{"compound": "amorphous SiO2 surface bearing 4.1 OH groups per nm²", "system": "reaction O-H* + HfCl4 → O-HfCl3* + HCl at a full inhibitor layer of (3-aminopropyl)triethoxysilane (bound by APTES + H* → SiC7H18NO2* + C2H6O; 1.4 per nm²), in-plane cell area 1.45 nm², pressure of the gas 10 Pa", "method": "transition-state theory on rev-vdW-DF2//r2SCAN+rVV10", "remark": "not checked against measurements; from a constrained structure, not a true saddle; one patch of a glass that a learned potential made; the products lie above the transition state; the slab has a lower form; with estimated vibrations", "Arrhenius activation energy of the reaction from the adsorbed state at 250 °C [eV]": 0.14, "decadic logarithm of the rate coefficient in s⁻¹ for reaction out of the adsorbed state at 250 °C": 11.8, "base-10 logarithm of the reactive sticking coefficient, 250 °C": -0.3}